Computed values

We ran harmonic transition-state theory on RPBE//rev-vdW-DF2 on the formation of one Zn adatom and one surface-bound acac ligand from Zn(acac) adsorbed on Ru(0001) (acac: acetylacetonate) (remark: the saddle has no imaginary mode on a rigid slab) and found that its log10 of the forward rate coefficient in s⁻¹ at 200 °C is 12.0, its log10 of the forward rate coefficient in s⁻¹ at 300 °C is 12.1, its log10 of the forward rate coefficient in s⁻¹ at 400 °C is 12.2 and its log10 of the reverse rate coefficient in s⁻¹ per surface site at 300 °C, for unit coverages of the reacting species is 8.7.
When RhCl(CO)$_{2}$* → RhCl(CO)* + CO* on Rh(111) is calculated with harmonic transition-state theory on RPBE//rev-vdW-DF2, the log10 of the forward rate coefficient in s⁻¹ at 200 °C is 10.4, the log10 of the forward rate coefficient in s⁻¹ at 300 °C is 10.9, the log10 of the forward rate coefficient in s⁻¹ at 400 °C is 11.2, the log10 of the reverse rate coefficient in s⁻¹ per surface site at 300 °C, for unit coverages of the reacting species is 6.9 and the log10 γ at 300 °C, γ = reaction probability per gas-surface collision is 0.0.
When MoO$_{2}$Br$_{2}$(ads) → MoO$_{2}$Br(ads) + Br(ads) on Mo(110) at a C$_{2}$H$_{5}$ precoverage of 3.6 nm⁻² (1.12 nm² cell) is calculated with harmonic transition-state theory on rev-vdW-DF2 (remark: this method missed its lab check on clean surfaces' barriers; the layer rearranges into a higher form than its reference, and a lower one may exist; the barrier may be too high, as the path starts above the reactants' lowest state; the saddle has no imaginary mode on a rigid slab; may be too fast, as any rise to the separated fragments isn't counted), the log10 of the forward rate coefficient in s⁻¹ at 200 °C is 3.6, the log10 of the forward rate coefficient in s⁻¹ at 300 °C is 5.1 and the log10 of the forward rate coefficient in s⁻¹ at 400 °C is 6.2.
When the fragmentation of a C6 chain adsorbed on Si-terminated Mo$_{3}$Si(110) into surface-bound CCCCC and adsorbed atomic carbon (chain-C6: a chain of bare carbon atoms) is calculated with harmonic transition-state theory on r2SCAN+rVV10//rev-vdW-DF2 (remark: the same calculation in rev-vdW-DF2 missed its lab check on barriers), the log10 of the forward rate coefficient in s⁻¹ at 200 °C is 2.6, the log10 of the forward rate coefficient in s⁻¹ at 300 °C is 4.5, the log10 of the forward rate coefficient in s⁻¹ at 400 °C is 5.9 and the log10 of the reverse rate coefficient in s⁻¹ per surface site at 300 °C, for unit coverages of the reacting species is 8.2.
When the reaction Al(N(CH3)2)(acac)* → Al(N(CH3)2)* + acac* on Al/Rh-terminated RhAl(110) (acac: acetylacetonate) is calculated with harmonic transition-state theory on r2SCAN+rVV10//rev-vdW-DF2 (remark: the same calculation in rev-vdW-DF2 missed its lab check on barriers; DFT didn't follow the whole path), the log10 of the forward rate coefficient in s⁻¹ at 200 °C is -1.9, the log10 of the forward rate coefficient in s⁻¹ at 300 °C is 1.0, the log10 of the forward rate coefficient in s⁻¹ at 400 °C is 3.0 and the log10 of the reverse rate coefficient in s⁻¹ per surface site at 300 °C, for unit coverages of the reacting species is 10.9.
When CH$_{3}$NCH* → CH$_{3}$N* + CH* on hex. MoSi$_{2}$(10$\bar{1}$1) (Si-term.) is calculated with harmonic transition-state theory on RPBE//rev-vdW-DF2 (remark: the barrier may be too low, as DFT didn't follow the whole path), the log10 of the forward rate coefficient in s⁻¹ at 200 °C is 1.4, the log10 of the forward rate coefficient in s⁻¹ at 300 °C is 3.5, the log10 of the forward rate coefficient in s⁻¹ at 400 °C is 5.0 and the log10 of the reverse rate coefficient in s⁻¹ per surface site at 300 °C, for unit coverages of the reacting species is -0.6.
When the splitting of surface-bound NO into adsorbed nitrogen and oxygen atoms on Si-terminated NbSi$_{2}$(10$\bar{1}$2) is calculated with harmonic transition-state theory on RPBE//rev-vdW-DF2 (remark: the surface itself rearranges), the log10 of the forward rate coefficient in s⁻¹ at 200 °C is 10.3, the log10 of the forward rate coefficient in s⁻¹ at 300 °C is 10.9, the log10 of the forward rate coefficient in s⁻¹ at 400 °C is 11.2 and the log10 of the reverse rate coefficient in s⁻¹ per surface site at 300 °C, for unit coverages of the reacting species is -15.9.
When the bond scission of adsorbed AlF$_{2}$ that gives AlF* and F* on iridium (111) is calculated with harmonic transition-state theory on rev-vdW-DF2 (remark: this method missed its lab check on barriers), the log10 of the forward rate coefficient in s⁻¹ at 200 °C is -0.8, the log10 of the forward rate coefficient in s⁻¹ at 300 °C is 1.5, the log10 of the forward rate coefficient in s⁻¹ at 400 °C is 3.1 and the log10 of the reverse rate coefficient in s⁻¹ per surface site at 300 °C, for unit coverages of the reacting species is 10.9.